Computed values

DFT (r2SCAN) run on Nb3GaSi in Cmmm, (131) surface finished: γ_surf = 2.31 J/m2
DFT (r2SCAN) run on Ti3VGa2N2 in P3m1, #156, (10-10) surface finished: γ_surf = 1.71 J/m2
r2SCAN+rVV10 run on Al2(CN2)3 in R-3c, #167, (01-12) surface finished: γ_surf = 0.69 J/m2
r2SCAN+rVV10 run on MoF3 in R-3c, (11-20) surface finished: γ_surf = 1.23 J/m2
DFT (r2SCAN) run on Ba5Ta4O15 in P-3m1, #164, (01-13) surface finished: γ_surf = 0.92 J/m2
DFT (r2SCAN) run on La2Rh4In3 in Cmce, (150) surface finished: γ_surf = 1.22 J/m2
r2SCAN+rVV10 run on Pd4Se in P-42_1c, #114, (100) surface finished: γ_surf = 1.51 J/m2
DFT (r2SCAN) run on TlMo3Se3 in P6_3/m, #176, (10-10) surface finished: γ_surf = 0.14 J/m2
DFT (r2SCAN) run on Fe2Co3Ge in P-3m1, #164, (0001) surface finished: γ_surf = 2.17 J/m2
DFT (r2SCAN) run on antiperovskite Ti3AlN, (310) surface finished: γ_surf = 2.23 J/m2
DFT (r2SCAN) run on YAl3N4 in Cm, #8, (10-1) surface finished: γ_surf = 1.43 J/m2
r2SCAN+rVV10 run on Pd4Ag7Au in P1, #1, (001) surface finished: γ_surf = 1.41 J/m2
DFT (r2SCAN) run on ScAsO3 in R3c, #161, (10-17) surface (remark: perhaps lowered by a distortion) finished: γ_surf = 0.20 J/m2
r2SCAN+rVV10 run on TiAsTe in Immm, #71, (010) surface finished: γ_surf = 0.73 J/m2
r2SCAN+rVV10 run on YNiBN in P4/nmm, #129, (110) surface, spin polarization neglected finished: γ_surf = 1.92 J/m2
DFT (r2SCAN) run on LuNiGa2 in Cmcm, (112) surface, no spin finished: γ_surf = 1.51 J/m2
DFT (r2SCAN) run on kotulskite (PdTe), (20-21) surface finished: γ_surf = 0.48 J/m2
r2SCAN+rVV10 run on NbSi in Cmcm, (010) surface finished: γ_surf = 2.00 J/m2
DFT (r2SCAN) run on triclinic WO3, (100) surface finished: γ_surf = 1.00 J/m2
DFT (r2SCAN) run on Mg2GaSbN4 in Pmn2_1, #31, (230) surface finished: γ_surf = 1.47 J/m2
r2SCAN+rVV10 run on BiTeSe4 in P2/m, #10, (011) surface finished: γ_surf = 0.26 J/m2
DFT (r2SCAN) run on K2MoO4 in C2/m, #12, (001) surface finished: γ_surf = 0.25 J/m2
DFT (r2SCAN) run on Ho2Ir3Ga9 in Cmcm, #63, (110) surface finished: γ_surf = 1.38 J/m2
DFT (r2SCAN) run on Mg11Zn24SnO36 in Fmm2, #42, (010) surface finished: γ_surf = 1.01 J/m2
r2SCAN+rVV10 run on AgAlSiSe4 in I-4, #82, (100) surface finished: γ_surf = 0.59 J/m2
r2SCAN+rVV10 run on Y2RhSi2 in C2/m, #12, (20-1) surface finished: γ_surf = 1.28 J/m2
r2SCAN+D4 run on HfTe3 in P2_1/m, #11, (001) surface finished: γ_surf = 0.16 J/m2
DFT (r2SCAN) run on Ca5Rh14B10 in Fmmm, #69, (110) surface finished: γ_surf = 2.00 J/m2
DFT (r2SCAN) run on chalcopyrite CuAlTe2, (110) surface finished: γ_surf = 0.39 J/m2
DFT (r2SCAN) run on La2InSb in Cmcm, #63, (101) surface finished: γ_surf = 0.68 J/m2
DFT (r2SCAN) run on LuPt2B in P6_222, #180, (11-23) surface finished: γ_surf = 2.03 J/m2
DFT (r2SCAN) run on Y2NiGaSn5 in Amm2, #38, (113) surface, spin polarization neglected finished: γ_surf = 0.86 J/m2